Computed values

Formula	Symmetry	System	Method	Remark	Result
Cd4SSe2Te	P-4m2	at 2 GPa	PET-OMAD-S (machine-learned potential)	without LO-TO splitting	highest optical phonon frequency at Γ 268 1/cm
SrRuGa3	I4mm, tetragonal	-	AM05	-	cell volume per atom 20.0 A^3/atom
Co2HfGa	P4/mmm, tetragonal	-	DFT (r2SCAN)	-	a 4.030 angstrom; unit-cell parameter c 3.297 angstrom; theoretical density 11.35 g/cm3; mean NN distance 2.603 angstrom; minimum distance from Ga to its nearest neighbors 2.603 angstrom; largest Ga–ligand distance in the first coordination shell 2.850 angstrom
SiSnGe2O8	Imm2, orthorhombic	-	DFT-PBEsol	-	electron band mass 0.25 m_e